Simulation summary

compound	symmetry	case	method	remark	result
germanium selenide	#87	-	rVV10	-	lowest zone-center optical phonon frequency (negative if imaginary) 30.05 cm-1
GeK₂Na₂O₄	#12	same cell size and shape as K₂Na₂SnO₄	GGA-PBEsol	doubtful	ε_∞ (isotropic average) 3.955; static refractive index n(0) averaged over directions 1.989
AuCs₂I	#123	-	GGA-PBEsol	-	Debye characteristic temperature from elastic data 112.7 K
Al₂GaInO₆	#160	-	GGA-PBEsol	-	CBM effective mass 0.29 mₑ
Br₃CaIK₂	#8	-	MS0	-	calculated minimum direct band gap 4.464 eV
GeIrLiZr	#216	-	PET-OMat-S (machine-learned potential)	-	lowest zone-center optical phonon frequency (negative if imaginary) 150.7 cm-1; average lattice thermal conductivity at room temperature 7.489 W m-1 K-1; orientation-averaged phonon thermal conductivity at room temperature for isotopically pure material 7.691 W m-1 K-1
BiCsN	#12	(010) plane strained biaxially by -1%	r²SCAN+SOC	-	electronic DOS in a window of about ±0.2 eV centered on the Fermi energy 0.524 states/eV per atom; E_strain 0.376 meV atom⁻¹; half-trace of the in-plane stress tensor (compression negative) -0.189 GPa
HMgPRa	#156	(0001) plane strained biaxially by -1%	r²SCAN	-	V/N 22.7 Å³ per atom